| Crystal | Symmetry | Functional | Calculated band gap [eV] | experiment |
|---|---|---|---|---|
| gallaborane | C2/c | HSE06 hybrid DFT | 6.15 | - |
| α-tin monosulfide | Pnma | HSE06 hybrid DFT | 1.18 | band gap 1.1 eV (orthorhombic, approximate) |